First-principles data

low-density a-InGaZnO4 (ρ = 5.24 g/cm³), Zn atom (bonded to 4 O at 1.91 to 2.01 Å), defect-free quenched configuration #7 / LAK on r2SCAN geometries (remark: such values missed their lab check; a learned potential made the glass) / ⁶⁷Zn quadrupolar coupling constant C_Q: 29.1 MHz